crystal, symmetry, system, theory, ionization energy [eV]
orthorhombic ordered CdTe0.25Se0.75, Pmm2, "(010) facet, top layer CdSe, then CdSe and CdSe, from the bulk band edges", r2SCAN+rVV10, 5.68
Sr3Cr2MoO9, P-3m1, "(01-11) surface, ending in Sr3O3 over Cr2MoO6, from the bulk band edges", r2SCAN+U, 3.21